DFT results

compound & system & theory & remark & result \\
\hline
low-density amorphous InGaZnO4 (4.75 g/cm³) & In atom (bonded to 5 O; 3.94 Å from the defect) at interstitial H (charge -1; as H on metal; nearest metals Ga at 1.6 Å, Zn at 2.1 Å, Ga at 3.2 Å, Zn at 3.4 Å and In at 3.7 Å) & r²SCAN & such values missed their lab check, which had only other elements; a learned potential made the glass; usually not the lowest form at this charge & ¹¹⁵In quadrupolar coupling constant C_Q 185 MHz; asymmetry parameter of the nuclear quadrupole interaction 0.47 \\
amorphous In-Ga-Zn oxide (In:Ga:Zn = 2:3:1) & In atom (bonded to 6 O; 3.18 Å from the defect) at an O vacancy holding one H (charge -1; as H on metal; the missing O was bonded to 1 In and 2 Ga; nearest metals Ga at 1.8 Å, Ga at 1.8 Å, In at 2.1 Å, Ga at 3.6 Å and Ga at 3.6 Å) & r²SCAN & such values missed their lab check, which had only other elements; a learned potential made the glass; it may ionize in a larger cell; metals trap two of the electrons, and in HSE06 such forms are almost never as stable as charge +1; the sign means little, as η is near 1 & ¹¹⁵In quadrupolar coupling constant C_Q 208 MHz; asymmetry parameter of the nuclear quadrupole interaction 0.95 \\
amorphous In-Ga-Zn-O (In:Ga:Zn = 3:1:2) & In atom (bonded to 6 O at 2.10 to 2.38 Å), defect-free, melt-quenched sample 4 & LAK on r2SCAN geometries & such values missed their lab check, which had only other elements; a learned potential made the glass & ¹¹⁵In quadrupolar coupling constant C_Q -243 MHz \\
amorphous In-Ga-Zn oxide (In:Ga:Zn = 10:1:1) & In atom (neighbours O at 2.08, 2.10, 2.13, 2.14 and 2.42 Å; nearest metal In at 3.16 Å; 3.72 Å from the defect) at interstitial H (charge +1; as a hydroxyl; nearest metals In at 2.6 Å, In at 2.6 Å, In at 3.0 Å, In at 3.1 Å and In at 3.2 Å) & HSE06 on r2SCAN geometries & such values missed their lab check, which had only other elements; a learned potential made the glass; includes a lasting rearrangement of the glass & ¹¹⁵In quadrupolar coupling constant C_Q -268 MHz; asymmetry parameter of the nuclear quadrupole interaction 0.69 \\
amorphous In-Zn oxide (In:Zn = 1:1) & In atom (bonded to 6 O; to 5 O without the defect; 3.38 Å from the defect) at interstitial H (charge -1; as H on metal; nearest metals In at 1.7 Å, In at 1.9 Å, In at 2.7 Å, In at 2.8 Å and In at 3.4 Å) & LAK on r2SCAN geometries & such values missed their lab check, which had only other elements; a learned potential made the glass; usually not the lowest form at this charge & ¹¹⁵In quadrupolar coupling constant C_Q 305 MHz \\
amorphous indium-gallium oxide (3:1 In:Ga) & In atom (neighbours O at 2.17, 2.17, 2.23, 2.24, 2.27 and 2.62 Å; H at 2.00 Å; nearest metal In at 3.29 Å; 2.0 Å from the defect) at an O vacancy holding one H (charge +1; as H on metal; the missing O was bonded to 3 In; nearest metals In at 2.0 Å, In at 2.1 Å, In at 2.2 Å, In at 3.7 Å and In at 3.7 Å) & LAK on r2SCAN geometries & such values missed their lab check, which had only other elements; a learned potential made the glass & ¹¹⁵In quadrupolar coupling constant C_Q 120 MHz; asymmetry parameter of the nuclear quadrupole interaction 0.79 \\
amorphous In-Ga-Zn-O (In:Ga:Zn = 3:1:1) & In atom (bonded to 5 O and 1 H; to 6 O without the defect; 1.83 Å from the defect) at an O vacancy holding one H (charge -1; as H on metal; the missing O was bonded to 3 In; nearest metals In at 1.8 Å, In at 2.0 Å, In at 2.5 Å, Zn at 2.6 Å and In at 3.6 Å) & r²SCAN & such values missed their lab check, which had only other elements; a learned potential made the glass; metals trap two of the electrons, and in HSE06 such forms are almost never as stable as charge +1 & ¹¹⁵In quadrupolar coupling constant C_Q 131 MHz; asymmetry parameter of the nuclear quadrupole interaction 0.56 \\
amorphous In-Ga-Zn oxide (In:Ga:Zn = 5:1:3) & In atom (bonded to 5 O at 2.11 to 2.29 Å), defect-free, quenched sample 4 & r²SCAN & such values missed their lab check, which had only other elements; a learned potential made the glass & ¹¹⁵In quadrupolar coupling constant C_Q -172 MHz; asymmetry parameter of the nuclear quadrupole interaction 0.60 \\
amorphous In-Ga-Zn-O (In:Ga:Zn = 2:1:3) & In atom (bonded to 5 O at 2.01 to 2.32 Å), defect-free, melt-quenched sample 2 & HSE06 on r2SCAN geometries & such values missed their lab check, which had only other elements; a learned potential made the glass & ¹¹⁵In quadrupolar coupling constant C_Q 270 MHz \\
amorphous In-Ga-Zn-O (In:Ga:Zn = 4:2:3) & In atom (bonded to 6 O at 2.13 to 2.27 Å), defect-free, melt-quenched sample 1 & LAK on r2SCAN geometries & such values missed their lab check, which had only other elements; a learned potential made the glass & ¹¹⁵In quadrupolar coupling constant C_Q -118 MHz \\
amorphous indium-gallium oxide (1:1 In:Ga) & In atom (bonded to 7 O; to 6 O without the defect; 2.53 Å from the defect) at interstitial H (charge -1; as a hydroxyl; nearest metals Ga at 2.5 Å, Ga at 2.5 Å, Ga at 2.5 Å, In at 2.5 Å and Ga at 3.1 Å) & r²SCAN & such values missed their lab check, which had only other elements; a learned potential made the glass; metals trap two of the electrons, and in HSE06 such forms are almost never as stable as charge +1; includes a lasting rearrangement of the glass & ¹¹⁵In quadrupolar coupling constant C_Q 318 MHz; asymmetry parameter of the nuclear quadrupole interaction 0.20 \\
amorphous In-Ga-Zn-O (In:Ga:Zn = 4:1:1) & In atom (bonded to 5 O; 3.65 Å from the defect) at interstitial H (charge +1; as a hydroxyl; nearest metals In at 2.7 Å, In at 2.7 Å, In at 2.8 Å, In at 3.0 Å and In at 3.1 Å) & r²SCAN & such values missed their lab check, which had only other elements; a learned potential made the glass; the structure isn't a minimum in HSE06; includes a lasting rearrangement of the glass & ¹¹⁵In quadrupolar coupling constant C_Q 211 MHz; asymmetry parameter of the nuclear quadrupole interaction 0.44 \\
amorphous In-Ga-Zn-O (In:Ga:Zn = 2:1:1) & In atom (bonded to 6 O at 2.05 to 2.56 Å), defect-free, melt-quenched sample 2 & r2SCAN with semicore states & such values missed their lab check, which had only other elements; a learned potential made the glass & ¹¹⁵In quadrupolar coupling constant C_Q 290 MHz \\
amorphous In-Ga-Zn-O (In:Ga:Zn = 1:3:2) & In atom (bonded to 5 O; to 6 O without the defect; 2.69 Å from the defect) at an O vacancy (charge 0; the missing O was bonded to 1 In, 1 Ga and 2 Zn; nearest metals Ga at 1.5 Å, Zn at 1.5 Å, Zn at 2.3 Å, In at 2.7 Å and Ga at 3.4 Å) & LAK on r2SCAN geometries & such values missed their lab check, which had only other elements; a learned potential made the glass & ¹¹⁵In quadrupolar coupling constant C_Q 308 MHz \\
amorphous In-Ga-Zn-O (In:Ga:Zn = 2:1:2) & In atom (with a share of the trapped electrons; neighbours O at 2.15, 2.18 and 2.46 Å; nearest metal In at 2.81 Å; 2.0 Å from the defect) at an O vacancy (charge 0; the missing O was bonded to 2 In and 2 Zn; nearest metals In at 2.0 Å, In at 2.2 Å, Zn at 2.6 Å, Zn at 3.1 Å and In at 3.7 Å) & r²SCAN & such values missed their lab check, which had only other elements; a learned potential made the glass; it may ionize in a larger cell & ¹¹⁵In quadrupolar coupling constant C_Q -368 MHz; asymmetry parameter of the nuclear quadrupole interaction 0.61 \\